{"formula": "Ni2OSe", "sg": "R-3m", "xc": "PBEsol", "density [g/cm³]": 7.759, "mean distance to the nearest neighbour [Å]": 2.194, "lattice constant a [Å]": 3.164, "lattice constant c [Å]": 15.73, "mean distance from the Ni site to its 6 nearest neighbours [Å]": 2.255}